DFT (PBEsol) predicts that InGaN2 [I-42d] (+0.5% biaxial strain in the (001) plane) has an energy relative to the unstrained structure of 0.355 meV atom⁻¹ and a half-trace of the in-plane stress tensor (compression negative) of 0.897 GPa.
SevenNet-l3i5 (machine-learned potential) gives PbN3Cl [P21/m] (+2.4% uniaxial strain along [001], other dimensions held) (remark: doubtful: it relaxed to a cell whose proportions differ from the given one's by over 8%) an energy relative to the unstrained structure of 1.038 meV atom⁻¹ and a σ_uniaxial (tensile > 0) of 0.704 GPa.
DFT (PBEsol) predicts that Ag2CdSiSe4 [I-42m] (-0.5% uniaxial strain along [001]) has an energy relative to the unstrained structure of 0.057 meV atom⁻¹ and a σ_uniaxial (tensile > 0) of -0.144 GPa.
r²SCAN-L predicts that InGa2AlAs4 [Amm2] (uniaxial strain ε = -2% along [100]) has an energy relative to the unstrained structure of 2.932 meV atom⁻¹ and a σ_uniaxial (tensile > 0) of -2.144 GPa.
r2SCAN meta-GGA gives Zn2CdHgS3Se [Pm] (-1.2% biaxial strain parallel to (001)) an energy relative to the unstrained structure of 2.052 meV atom⁻¹ and a half-trace of the in-plane stress tensor (compression negative) of -1.187 GPa.
rigid-ion Morse (force field) predicts that Li2O [Fm-3m] (-1% uniaxial strain along [001]) has an energy relative to the unstrained structure of 0.280 meV atom⁻¹ and a σ_uniaxial (tensile > 0) of -1.075 GPa.
DFT (PBEsol) predicts that LiC2O2 [C2/m] (biaxially strained by +2% in the (010) plane, cell otherwise fixed) has an energy relative to the unstrained structure of 2.989 meV atom⁻¹ and a half-trace of the in-plane stress tensor (compression negative) of 2.061 GPa.
PET-OMat-S (machine-learned potential) gives Sc3NiCu2 [Cmmm] (-1.5% biaxial strain in the (001) plane) an energy relative to the unstrained structure of 2.504 meV atom⁻¹ and a half-trace of the in-plane stress tensor (compression negative) of -1.586 GPa.
CHGNet 0.3.0 (machine-learned potential) predicts that M'-YTaO4 [P2/c] (-1.5% biaxial strain in the (010) plane) has an energy relative to the unstrained structure of 4.421 meV atom⁻¹ and a half-trace of the in-plane stress tensor (compression negative) of -3.877 GPa.
optB88-vdW gives MgZnO2 [Pmmn] (biaxially strained by +3% in the (100) plane, cell otherwise fixed) an energy relative to the unstrained structure of 20.73 meV atom⁻¹ and a half-trace of the in-plane stress tensor (compression negative) of 10.41 GPa.
r²SCAN+D3(BJ) gives rhombohedral molybdenum(IV) sulfide (-0.8% biaxial strain parallel to (0001)) an energy relative to the unstrained structure of 2.271 meV atom⁻¹ and a half-trace of the in-plane stress tensor (compression negative) of -2.398 GPa.
DFT (PBEsol) predicts that Rb2CaThO4 [P2/m] (+2.4% biaxial strain parallel to (010)) has an energy relative to the unstrained structure of 8.658 meV atom⁻¹ and a half-trace of the in-plane stress tensor (compression negative) of 3.084 GPa.